Crystal	Space group	Functional	Remark	Calculated band gap [eV]	measured
MgIn₂F₄	C2/c, #15	HSE06	-	1.81	-
LiPa₂TaO₈	Cmmm, #65	HSE06	-	4.49	-
CaNb₂O₆ (calcium metaniobate)	Pbam, #55	HSE06	-	4.16	-
C₂₂H₁₆N₂	P1̄, #2	HSE06	-	3.05	-
Ba2YO3F	P4/nmm	HSE06	-	4.94	-
Rb₂Sr(CO₃)₂	R3̄m, #166	HSE06	-	5.95	-
ZnS	P3m1	HSE06	-	3.38	ZnS (phase not stated): band gap = 3.66 eV (300 K, direct)
BaLaAu₄	P6/mmm, #191	r2SCAN	-	0.00	-
C16H28Cl6MnN4	P-1	HSE06	-	4.29	-
Cs₃Bi₂F₉	P321, #150	HSE06	-	5.84	-
RbKPaBr₆	P3̄1c, #163	HSE06	-	3.41	-
LiLuCu₂As₂	P3̄m1, #164	r2SCAN	-	0.00	-
Rb₂SiSe₂S	C2/m, #12	HSE06	-	3.47	-
MnSeS	R3m, #160	HSE06	-	0.39	-
RbAgBiCl₆	C2, #5	HSE06	-	1.54	-
SrLa₂Mn₃O₉	P3̄c1, #165	r²SCAN+U	-	0.00	-
RbMnHP3O10	C2/c	HSE06	-	2.62	-
SrYCuS₃	Cmcm, #63	HSE06	-	2.26	-
Ca₃Ag₂Zn₂P₄	P3̄m1, #164	r2SCAN	-	0.00	-
VFeRu₂	P4/mmm, #123	r2SCAN	-	0.00	-
C₄H₆Ag₂Mo₄N₆O₁₃	P1̄, #2	HSE06	-	2.70	-
SrZrV₂O₈	C2/m, #12	HSE06	-	4.49	-
RaAcAgS₃	C2/m, #12	HSE06	-	2.23	-
Ti₂CuH₂	I4/mmm, #139	r2SCAN	-	0.00	-
Tl₅Se₂I	I4/mcm, #140	HSE06	-	1.03	-
CePtH₅	Imm2, #44	HSE06	-	0.23	-
Sr₂CaCu₄O₈	Cmmm, #65	HSE06	-	0.00	-
FrHS₃	P2₁, #4	HSE06	-	2.81	-
Rb2CuZnF6	Pmmm	r²SCAN+U	-	1.77	-
Ag₂GeSiSe₄	Pmn2₁, #31	r²SCAN+rVV10	-	1.49	-
DyHBr₂	R3m, #160	HSE06	4f levels left out	4.64	-
FeMo3S4	P-1	HSE06	-	1.24	-